Computed values

Formula & Case & Functional & Remark & Result \\
\hline
(101) surface of α-cristobalite SiO$_{2}$ with 4.9 Q³ silanols/nm² & band of the rock of SiH3 bonded to O (2 modes per cell) at the reacting site before the step O-SiH3* + H2O → O-SiH2(OH)* + H2 (earlier: SiH3(NiPr2) binds at O-H and loses NiPr2 as HNiPr2), 1.6 nm² cell & r2SCAN+rVV10 & - & band composition (share of the assigned motion) 70 % \\
phosphorus occupying one chlorine site in a single layer of β-ZrNCl in vacuum & - & r2SCAN+rVV10 & not checked against measurements & formation energy when neutral (from black P and Cl2 gas) 5.00 eV \\
Ta-substituted Ru(10$\bar{1}$1) (one host atom replaced in the top layer) & - & r2SCAN+rVV10 on rescaled rev-vdW-DF2 geometries & the same calculation in rev-vdW-DF2 missed its lab check on pure metals & energy to replace one ruthenium atom with tantalum using the elemental solids as reservoirs -0.99 eV; energy of segregation from the corresponding site 4.4 Å deep to this site (negative if favorable) -0.20 eV \\
the gas-phase dissociative ionization e⁻ + MnCp(C2H4)(CO)2 → MnCp(C2H4)(CO) + CO⁺ + 2 e⁻ & - & ωB97M-V//ωB97X-D3(BJ) & not checked against measurements; the double hybrid and the other functionals disagree; a ground state's spin is unsure & reaction threshold energy from thermochemistry at 0 K 15.51 eV \\